r²SCAN gives K$_{3}$In$_{3}$RuO$_{8}$ (R$\bar{3}$m) a quadrupole coupling size (In) of 171 MHz, a highest NQR line (In) of 28.4 MHz, a field gradient Vzz (Ru) of -19.6 ×10²¹ V/m², a field gradient's asymmetry (Ru) of 0.00, a quadrupole coupling size (Ru) of 218 MHz and a highest NQR line (Ru) of 65.5 MHz.
r²SCAN predicts that Sc$_{3}$RuIn (Fmmm) has an elastic constant (C44) of 37.8 GPa, an elastic constant (C55) of 20.4 GPa and an elastic constant (C66) of 1.4 GPa.
r2SCAN+U gives V(BF$_{4}$)F (C2/c) an electron effective mass of 2.40 electron masses.
r²SCAN predicts that Y$_{3}$Mg$_{3}$PtAu$_{2}$ (P$\bar{6}$2m) has an elastic constant (C11) of 105 GPa, an elastic constant (C12) of 63.9 GPa, an elastic constant (C13) of 73.3 GPa, an elastic constant (C33) of 93.5 GPa and an elastic constant (C44) of 34.4 GPa.